{"compound": "trigonal Ge2PbC3", "space_group": "P3m1", "system": "-0.75% axial strain in the [0001] direction", "method": "r²SCAN", "atomic volume [A^3/atom]": 14.3}